Simulation summary

At the r2SCAN+U level, Cu5FeAl2Cr2O10 in C2/m (remark: the magnetic order is undecided) shows a maximum magnetic moment on an individual atom of 3.97 μB, a magnetization of 0.05 T and an energy change from FM to the most stable non-FM ordering of -17 meV per magnetic atom.
According to r²SCAN, FeCoAl2 in Imma has a maximum magnetic moment on an individual atom of 2.33 μB, a magnetization of 0.00 T, an abs(P(EF)) of 0.00 % and an energy change from FM to the most stable non-FM ordering of -24.5 meV per magnetic atom.
At the r²SCAN level, Y4MnN5 in P-1 shows a maximum magnetic moment on an individual atom of 2.99 μB, a magnetization of 0.00 T and an energy change from FM to the most stable non-FM ordering of -240 meV per magnetic atom.
According to r2SCAN+rVV10, Mn2Au2Te in P4/nmm has a maximum magnetic moment on an individual atom of 4.21 μB, a magnetization of 0.00 T, an abs(P(EF)) of 0.00 % and an energy change from FM to the most stable non-FM ordering of -168 meV per magnetic atom.
According to r²SCAN, CaMn4Al8 in I4/mmm has a maximum magnetic moment on an individual atom of 3.09 μB, a magnetization of 0.00 T, an abs(P(EF)) of 0.00 % and an energy change from FM to the most stable non-FM ordering of -18 meV per magnetic atom.
According to r2SCAN+U+rVV10, CoSnF4 in P2_1 has a maximum magnetic moment on an individual atom of 2.64 μB, a magnetization of 0.00 T and an energy change from FM to the most stable non-FM ordering of -13 meV per magnetic atom.
According to r²SCAN, TiV2N3 in Immm has a maximum magnetic moment on an individual atom of 1.30 μB, a magnetization of 0.00 T, an abs(P(EF)) of 0.00 % and an energy change from FM to the most stable non-FM ordering of -185 meV per magnetic atom.
According to r2SCAN+U, Zn2Ti2O5 in P2/m (remark: the magnetic order is undecided) has a maximum magnetic moment on an individual atom of 0.65 μB, a magnetization of 0.14 T and an abs(P(EF)) of 69 %.
At the HSE06 level, Na3Ni7Al6O24 in Amm2 shows a maximum magnetic moment on an individual atom of 2.10 μB and a magnetization of 0.08 T.
At the r²SCAN level, Zr3Co3GaSi2 in P-62m shows a maximum magnetic moment on an individual atom of 1.46 μB, a magnetization of 0.00 T, an abs(P(EF)) of 0.00 % and an energy change from FM to the most stable non-FM ordering of -23 meV per magnetic atom.
According to r²SCAN, LiZr8CoPd8Pb8 in P-42m has a maximum magnetic moment on an individual atom of 1.81 μB, a magnetization of 0.00 T, an abs(P(EF)) of 0.00 % and an energy change from FM to the most stable non-FM ordering of -7.3 meV per magnetic atom.
At the r2SCAN+rVV10 level, Ta7S12 in C2/m (remark: the magnetic order is undecided) shows a maximum magnetic moment on an individual atom of 0.44 μB, a magnetization of 0.00 T, an abs(P(EF)) of 0.00 % and an energy change from FM to the most stable non-FM ordering of 0.0 meV per magnetic atom.
According to r2SCAN+rVV10, Al2NbVTe6 in P-1 (remark: the magnetic order is undecided) has a maximum magnetic moment on an individual atom of 2.60 μB, a magnetization of 0.00 T, an abs(P(EF)) of 6 % and an energy change from FM to the most stable non-FM ordering of -2 meV per magnetic atom.
At the r2SCAN+U level, BiFe2SbO8 in P2 shows a maximum magnetic moment on an individual atom of 4.01 μB, a magnetization of 0.00 T and an energy change from FM to the most stable non-FM ordering of -42.2 meV per magnetic atom.
At the r2SCAN+rVV10 level, YBiIrO5 in P2_1/c shows a maximum magnetic moment on an individual atom of 0.16 μB, a magnetization of 0.00 T and an energy change from FM to the most stable non-FM ordering of -5.9 meV per magnetic atom.
According to r²SCAN, NbWCo2 in P4/nmm has a maximum magnetic moment on an individual atom of 1.84 μB, a magnetization of 0.05 T, an abs(P(EF)) of 22 % and an energy change from FM to the most stable non-FM ordering of -26 meV per magnetic atom.